| Compound | Symmetry | Theory | Remark | Calculated E_gap [eV] |
|---|---|---|---|---|
| BiAsS3 | Pnma, no. 62 | HSE06 | - | 1.18 |
| BaHfB2O6 | R-3, no. 148 | HSE06 | - | 6.70 |
| ordered CdTe0.25S0.75 | R3m, no. 160 | r2SCAN+rVV10 | without spin-orbit coupling | 0.21 |
| ordered SiSe0.25S1.75 | Cccm, no. 66 | HSE06 | - | 3.22 |
| In7AgY8O24 | P-1, no. 2 | r2SCANh | - | 1.52 |
| ordered Ba0.75Sr0.25O2 | P2/c, no. 13 | HSE06 | - | 3.96 |
| Zr6O11 | Pmm2, no. 25 | DD-r2SCANH with spin-orbit coupling | - | 1.47 |
| CaCu5 | P6/mmm | r²SCAN | - | 0.00 |